Calculations on a bilayer of PtSSe (Se-Pt-S from the bottom) on H-MoTe2 with its upper layer shifted 5/12 of the cell's long diagonal from AbA AbC stacking (sites lettered from the bottom, anions in capitals, strained to a common lattice, AbA BcA is at 1/3) with r2SCAN+rVV10 (remark: not checked against measurements) yield an energy relative to AbA BcA stacking of 11.33 meV per unit cell, an interlayer spacing between the facing atomic planes of 3.409 Å and an electrostatic potential step (vacuum above minus below) of -892.7 mV.